Computed values

Compound & Symmetry & System & Theory & Result \\
\hline
Al$_{2}$Hg$_{3}$Co$_{6}$ & P6$_{3}$/mcm & - & GGA-PBE & formation energy 0.28 eV/atom \\
LiAlSn2O6 & P4/mmm & - & SevenNet-0 (machine-learned potential) & volume 12.9 Å³/atom \\
In$_{6}$Te$_{7}$ & P2$_{1}$/m & under an applied pressure of 6 GPa & GGA-PBEsol & lattice constant a 9.520 Å; lattice constant b 4.175 Å; lattice constant c 17.75 Å; density 7.591 g/cm³; mean distance to the nearest neighbour 2.874 Å \\
Fe2Co2N & P4/mmm & +0.8% biaxial strain in the (001) plane & MACE-MPA-0 (machine-learned potential) & volume 10.6 Å³/atom \\